hexagonal Mn5Ge3(0001) on a tetragonal ZrO2(101) substrate; r2SCAN+rVV10 with HSE06 band edges (remark: this method failed a lab check: a barrier's change between two metals on one substrate); n-type SBH 1.21 eV; p-type SBH 4.48 eV
hexagonal Nb3S4(11-20) on a monoclinic Ta2O5(110) substrate; r2SCAN+rVV10 with HSE06 band edges (remark: this method failed a lab check: a barrier's change between two metals on one substrate); n-type SBH 1.11 eV; p-type SBH 3.58 eV
hcp Tl(10-11) on a rhombohedral RbSmS2(0001) substrate; r2SCAN+rVV10 with HSE06 band edges (remark: this method failed a lab check: a barrier's change between two metals on one substrate; 4f levels left out); n-type SBH 2.79 eV; p-type SBH 0.30 eV
tetragonal PdHg(110) on a monoclinic Te2O5(001) substrate; r2SCAN+rVV10 with HSE06 band edges (remark: this method failed a lab check: a barrier's change between two metals on one substrate); n-type SBH 0.25 eV; p-type SBH 3.08 eV
ScPd/3C-SiC(100) interface; r2SCAN with HSE06 band edges (remark: this method failed its lab check); n-type SBH 0.44 eV; p-type SBH 1.78 eV
cubic RuAl(110) on a ferroelectric orthorhombic HfO2(110) substrate; r2SCAN+rVV10 with HSE06 band edges (remark: this method failed a lab check: a barrier's change between two metals on one substrate); n-type SBH 2.60 eV; p-type SBH 3.44 eV
PdBi2/PtS2 monolayer contact; r2SCAN+rVV10 with HSE06 band edges (remark: this method failed a lab check: a barrier's change between two contacts, against spectra); n-type SBH 0.61 eV; p-type SBH 2.04 eV
Mg(0001)/MoSSe monolayer (Se side down) contact; r2SCAN+rVV10 with HSE06 band edges (remark: this method failed a lab check: a barrier's change between two contacts, against spectra); n-type SBH 0.56 eV; p-type SBH 1.387 eV
Ni2Si on N-terminated diamond(111); r2SCAN with HSE06 band edges (remark: this method failed its lab check); n-type SBH 0.87 eV; p-type SBH 4.43 eV
ReSi/H-terminated diamond(100) interface; r2SCAN with HSE06 band edges (remark: this method failed its lab check); n-type SBH 4.91 eV; p-type SBH 0.39 eV
Ni(111) coating on SrO(001); r2SCAN+rVV10 with HSE06 band edges; n-type SBH 2.67 eV
TaN(10-10) [P-6m2] on a rhombohedral KTbS2(10-14) substrate; r2SCAN+rVV10 with HSE06 band edges (remark: this method failed a lab check: a barrier's change between two metals on one substrate; 4f levels left out); n-type SBH 1.38 eV; p-type SBH 1.76 eV
Pt3In/CdSe(0001) interface; r2SCAN with HSE06 band edges (remark: this method failed its lab check); n-type SBH -0.20 eV; p-type SBH 1.62 eV
C15 YNi2(110) on an orthorhombic Sb2Se3(100) substrate; r2SCAN+rVV10 with HSE06 band edges (remark: this method failed a lab check: a barrier's change between two metals on one substrate); n-type SBH 0.41 eV; p-type SBH 0.93 eV
Pd2Ga on ZnSe(001); r2SCAN with HSE06 band edges (remark: this method failed its lab check); n-type SBH 1.31 eV; p-type SBH 0.98 eV
V3Si/InP(100) interface; r2SCAN with HSE06 band edges (remark: this method failed a lab check: a barrier's change between two contacts on one III–V crystal; this method failed a lab check: a barrier's change between two nitrides or other such compounds on Si or Ge); n-type SBH 0.52 eV; p-type SBH 0.82 eV